Simulation summary

Crystal & Symmetry & Theory & Remark & Result \\
\hline
PtSnSe4 & P2/m & r²SCAN+rVV10 & - & rms displacement at 298 K (Se, a) 0.088 Å; rms displacement at 298 K (Se, b) 0.087 Å; rms displacement at 298 K (Se, c) 0.111 Å \\
Zn$_{2}$Sn$_{2}$SbP$_{3}$ & C2, monoclinic & r²SCAN+rVV10 and r²SCAN & signs depend on the cell's orientation & piezoelectric strain coefficient (d34) 0.4 pC/N; piezoelectric strain coefficient (d36) 0.6 pC/N \\
Lu5In3O & I4/mcm & r²SCAN & - & electron phonon coupling lambda 0.11; three lowest branches share of lambda 8 %; superconducting temperature 0.00 K; superconducting temperature anisotropic 0.00 K; Sommerfeld coefficient with phonon enhancement 4.1 mJ/(K² mol of formula units); states of both spins at Fermi level 0.17 per eV per atom \\
Cu$_{8}$O$_{7}$ & I$\bar{4}$m2, tetragonal & r²SCAN & may be too low, without LO-TO splitting & highest phonon frequency 676 cm-1 \\